{"compound": "a-InGaZnO4 at a low density of 4.75 g/cm³", "system": "O atom (bonded to 2 In and 1 Ga; 3.67 Å from the defect) at an O vacancy (charge 0; the missing O was bonded to 2 In and 1 Zn; nearest metals In at 1.8 Å, Zn at 2.2 Å, In at 2.5 Å, Ga at 3.3 Å and In at 3.6 Å)", "method": "LAK on r2SCAN geometries", "remark": "such values missed their lab check; a learned potential made the glass; includes a lasting rearrangement of the glass", "C_Q(¹⁷O) [MHz]": 4.58}
{"compound": "a free-standing (010) film of 6 cation layers cut from monoclinic (P21/c) ZrO2", "system": "with 1 × (O replaced by NH) on each face per 27 Å² cell", "method": "LDA on r2SCAN+rVV10 geometries", "remark": "not checked against measurements; sensitive to the arrangement of H", "absolute vacuum-level difference between the two surfaces [eV]": 0.00}
{"compound": "reaction Ru(Me-amd)(CO)2* → Ru(Me-amd)(CO)* + CO* on Ru(0001)", "system": "Me-amd: N,N'-dimethylacetamidinate", "method": "RPBE//rev-vdW-DF2", "barrier height from the adsorbed reactant to the transition state [eV]": 0.31}
{"compound": "wurtzite GaN with Zn on 25% of the cation sites and Nb on 12.5% of the cation sites", "system": "stress-free, one quasi-random Ga30Zn12Nb6N48 cell, single domain", "method": "r2SCAN+rVV10", "remark": "not checked against measurements", "stiffness coefficient C11 [GPa]": 296, "stiffness coefficient C12 [GPa]": 132, "stiffness coefficient C13 [GPa]": 107, "stiffness coefficient C33 [GPa]": 300, "stiffness coefficient C44 [GPa]": 74}
{"compound": "the aqueous cleavage of the B-F bond of [B(OH)2F-F]⁻ by water (helped by HF)", "system": "3 further explicit waters, etchant at 1 mol/L, dissociative path", "method": "PBE0-D3(BJ)/SMD//B3LYP-D4", "remark": "this method missed its lab check; the change with temperature is unreliable", "per-bond log10 TST rate (rate in s⁻¹) for 1 M etchant at T = 80 °C": 2.5}
{"compound": "Hf(NH)I2(ads) → Hf(NH)I(ads) + I(ads) on HfN(100) with mixed Hf/N termination", "method": "r2SCAN+rVV10//rev-vdW-DF2", "remark": "the same calculation in rev-vdW-DF2 missed its lab check; the program warned about an electronic state", "barrier height from the adsorbed reactant to the transition state [eV]": 0.34}
{"compound": "CF2 adsorbed on Ir(111)", "method": "rev-vdW-DF2", "q_ads (Bader) [e]": -0.32, "ΔΦ (after minus before adsorption) at one adsorbate per 1.03 nm² [eV]": 0.17, "top harmonic vibrational frequency of the adsorbed species [cm^-1]": 999}
{"compound": "the reaction AlH(N(CH3)3)* → AlH* + N(CH3)3* on Co(0001)", "method": "rev-vdW-DF2", "stretched Al-N bond length in the TS geometry (bond breaking) [Å]": 3.41, "magnitude of the imaginary frequency at the transition state in the rigid-slab approximation [cm^-1]": 56, "net Bader charge of the adsorbate at the transition state [e]": 0.94, "ZPE correction to Ea,fwd [eV]": -0.06}
{"compound": "splitting of a free GaH2Br molecule into neutral GaH2 and Br fragments", "method": "r2SCAN-D4//ωB97X-D3(BJ)", "remark": "not checked against measurements", "bond dissociation energy D_0 [eV]": 3.98}
{"compound": "amorphous Ta2O5 with 4.7 OH per nm²", "system": "reaction Ru(tmm)(CO)3 → Ru(tmm)(CO)2* + CO (Ru(tmm)(CO)3 = tricarbonyl(trimethylenemethane)ruthenium) at a full inhibitor layer of trimethoxy(propyl)silane (bound by Si(nPr)(OMe)3 + H* → SiC5H13O2* + CH4O; 1.6 per nm²), less one molecule per cell,, 1.27 nm² cell, gas at 10 Pa", "method": "transition-state theory on r2SCAN+rVV10", "remark": "not checked against measurements; an unconfirmed saddle; one patch of a glass that a learned potential made; the slab has a lower form; with estimated vibrations", "log10 of the prefactor of the reaction from the adsorbed state in s⁻¹ at 250 °C": 12.8, "log k (base 10, k in s⁻¹) for the surface reaction from the adsorbed state at 250 °C": -2.7}
{"compound": "B substituting for Si at the coincidence interface of B20 CoSi(001) with Ta-terminated WC-type TaN(0001)", "system": "one solute atom per 1.54 nm², matched at 8:21 surface cells, rotated by 0°, TaN strained by -0.5% and -1.5%", "method": "r²SCAN", "remark": "this method missed its lab check; an idealized interface, with no sites tried inside the TaN; the host has moments that may be an artifact; the interface was relaxed in a higher electronic state; the conductor would break within itself first", "Rice-Wang embrittlement energy per solute atom, signed negative for embrittlers and positive for cohesion enhancers, solute ending up on the CoSi fracture surface [eV]": 1.24, "ΔW_sep/A, solute on the CoSi fracture surface [J m-2]": 0.13}
{"compound": "the gas-phase ion-pair formation e⁻ + BCl2(acac) → BCl(acac)⁺ + Cl⁻ + e⁻", "system": "acac: acetylacetonato", "method": "ωB97M-V//ωB97X-D3(BJ)", "remark": "not checked against measurements", "reaction threshold energy from thermochemistry at 0 K [eV]": 5.90}
{"compound": "dissociative attachment of a free electron to FeOF2 (gas phase, products FeF2⁻ and O)", "method": "CCSD(T)//ωB97X-D3(BJ)", "remark": "not checked against measurements; some of this molecule's thresholds have a large triples correction; spin-contaminated", "reaction threshold energy from thermochemistry at 0 K [eV]": 1.02}
{"compound": "t-HfO2:In (P42/nmc) with 6.25% In on the cation sublattice and 1.56% charge-compensating V_O on the O sublattice", "system": "clamped to the polar phase's (001) plane at 0% biaxial strain, in its own lowest orientation, one quasi-random Hf30In2O63 cell", "method": "LDA", "remark": "not checked against measurements; the tetragonal cell is distorted, and is tetragonal only on average", "shortest axis of the pseudocubic unit cell [Å]": 4.987, "length of the middle pseudocubic axis [Å]": 5.031, "largest of the three pseudocubic cell lengths [Å]": 5.184}
{"compound": "F-substituted hydroxylated α-Al2O3(0001), initially 15.3 bridging OH per nm², with 0.7 per nm² of them replaced by F", "system": "reaction OH(surface) + 1/2 F2(g) → F(surface) + 1/2 O2(g) + 1/2 H2(g), 1.37 nm² cell", "method": "HSE06//r2SCAN+rVV10", "remark": "not checked against measurements", "mean reaction energy between zero coverage and this coverage [eV]": -1.05}
{"compound": "the aqueous cleavage of the Ge-H bond of Ge(GeH3)(OH)2-H (a cluster model of germanium) by OH⁻", "system": "3 further explicit waters, etchant at 1 mol/L, associative path", "method": "ωB97M-V/SMD//B3LYP-D4", "remark": "this method missed its lab check; ωB97M-V's barriers for Ge and SiGe are far above those from measured etch rates", "Gibbs free energy barrier at 25 °C (largest rise from the reactants or any preceding minimum) [kJ/mol]": 95.0, "per-bond log10 TST rate (rate in s⁻¹) for 1 M etchant at T = 25 °C": -3.9, "dilute-limit log k at 25 °C (k = second-order Eyring rate constant per bond in M⁻¹ s⁻¹)": -3.9}
{"compound": "gas-phase dissociative ionization e⁻ + Mo(NtBu)2H → Mo(NtBu)H⁺ + NtBu + 2 e⁻", "method": "ωB97M-V//ωB97X-D3(BJ)", "remark": "not checked against measurements; the double hybrid and the other functionals disagree", "reaction threshold energy from thermochemistry at 0 K [eV]": 11.18}
{"compound": "the gas-phase ion-pair formation e⁻ + MoCl2(PMe3) → MoCl2⁻ + PMe3⁺ + e⁻", "method": "ωB97M-V//ωB97X-D3(BJ)", "remark": "not checked against measurements", "reaction threshold energy from thermochemistry at 0 K [eV]": 7.22}
{"compound": "monoclinic P21/c Hf0.5Zr0.5O2 co-doped with Al (12.5%) and Ta (12.5%) on the cation sublattice", "system": "stress-free, one quasi-random Hf12Zr12Al4Ta4O64 cell", "method": "r2SCAN+rVV10", "average Z*_Born(Al) [e]": 3.44, "average Z*_Born(Hf) [e]": 5.18, "average Z*_Born(Zr) [e]": 5.23, "average Z*_Born(Ta) [e]": 6.15, "average Z*_Born(O) [e]": -2.55}
{"compound": "interstitial H near the interface of Al2O3 on As-terminated In0.5Ga0.5As(001)", "system": "0.3 Å into the amorphous Al2O3 from interface 2, the lower As-terminated (001) face of In0.5Ga0.5As against Al2O3, bonded to 1 O at charge +1, bonded to 2 Al at charge -1", "method": "TASK", "remark": "one site in one model; a metastable level in HSE06; includes a wider rearrangement of the stack; the H stays a proton, with its electrons on the stack's own atoms; the same calculation in HSE06 missed its lab check", "thermodynamic charge transition level ε(+1/0) referenced to the In0.5Ga0.5As valence band maximum [eV]": 0.79}
{"compound": "N_O in amorphous In-Ga oxide (In:Ga = 3:1)", "system": "charge +1, as N bonded to an O, with O bonded to In at 2.12 Å, In at 2.21 Å, In at 2.32 Å, and N bonded to In at 2.19 Å, In at 2.19 Å, In at 2.32 Å", "method": "r²SCAN", "remark": "a learned potential made the glass", "interatomic distance of the O–N bond [Å]": 1.592, "highest local vibrational mode frequency of the defect (harmonic, frozen host) [cm^-1]": 694, "net charge on that O (Bader partitioning) [e]": -0.92, "net charge on that N (Bader partitioning) [e]": -0.91}
{"compound": "gaseous SiPh⁻", "system": "triplet, anion of: phenylsilicon", "method": "PBE0-D3(BJ)//ωB97X-D3(BJ)", "remark": "the singlet is spin-contaminated, so the true gap is probably about twice this", "singlet–triplet electronic energy gap (ES − ET) [eV]": 0.19}
{"compound": "amorphous SiO2 with 4.1 OH per nm²", "system": "reaction [C7H18NO2Si]* + Ru(tmm)(CO)3 → [C7H18NO2Si]Ru(tmm)(CO)2* + CO (Ru(tmm)(CO)3 = tricarbonyl(trimethylenemethane)ruthenium) at a full inhibitor layer of (3-aminopropyl)triethoxysilane (bound by APTES + H* → SiC7H18NO2* + C2H6O; 1.4 per nm²), less one molecule per cell,, 1.45 nm² cell, gas at 10 Pa", "method": "transition-state theory on optB88-vdW//r2SCAN+rVV10", "remark": "not checked against measurements; an unconfirmed saddle; one patch of a glass that a learned potential made; the slab has a lower form; with estimated vibrations", "log10 of the net rate per site in s⁻¹ at 150 °C, for this reaction in the absence of competing ones": -17.6, "log10 of the net rate per site in s⁻¹ at 250 °C, for this reaction in the absence of competing ones": -14.6, "log10 of the net rate per site in s⁻¹ at 350 °C, for this reaction in the absence of competing ones": -12.5}
{"compound": "HfF4(100)", "system": "ligand transfer F* + Si(CH3)4 → CH3* + SiF(CH3)3, which hands CH3 to a top Hf atom (originally bonded to 6 F), 1.52 nm² cell", "method": "ωB97M-V//r2SCAN+rVV10", "remark": "r2SCAN+rVV10 missed its lab check on barriers", "Ea from the adsorbed state [eV]": 1.37, "energy of the transition state relative to the isolated reactants [eV]": 0.79, "transition-state energy relative to the adsorbed products [eV]": 1.21, "highest overall barrier between any state and a later state, with the desorption step counted [eV]": 1.37}